Computed values

crystal & space group & system & method & remark & phonon-limited resistivity at 300 K [μΩ cm] & experimental value \\
\hline
cubic Pt$_{6}$Ag$_{2}$B & Fm-3m & - & PBEsol & - & 18 & - \\
V5Ru & Cmmm & - & PBEsol & - & 13 & - \\
trigonal Zr$_{4}$In$_{2}$BN & P-3m1 & - & PBEsol & - & 33 & - \\
Ta & Im-3m & - & r2SCAN & - & 14 & resistivity = 13.5 μΩ cm (bulk) \\
AgPdCuSn & I-4m2 & - & PBEsol & - & 10 & - \\
tetragonal ordered TaW$_{0.5}$Mo$_{0.5}$ & P4mm & - & r2SCAN & - & 6 & - \\
rhombohedral CaPdCuGa & R3m & - & r2SCAN & - & 13 & - \\
tetragonal TiTa$_{2}$ & I4/mmm & on the lattice of TiV2 & PBEsol & doubtful & 31 & - \\
trigonal WVN & P3m1 & - & r2SCAN & - & 27 & - \\
hexagonal V$_{4}$InGeN$_{2}$ & P-6m2 & - & PBEsol & - & 44 & - \\
tetragonal ordered RuGa$_{0.5}$Al$_{0.5}$ & P4/mmm & - & PBEsol & - & 8 & - \\
tetragonal ScHfP$_{2}$ & P4/mmm & - & r2SCAN & - & 17 & - \\
monoclinic IrPdIn & C2/m & - & r2SCAN & - & 40 & - \\
Ba2TaS2Se2 & I4/mmm & - & r2SCAN & - & 87 & - \\
HfTiC & Fmmm & on the lattice of HfMoC & PBEsol & - & 45 & - \\
cubic Hf$_{2}$MoPt & Fm-3m & - & PBEsol & - & 11 & - \\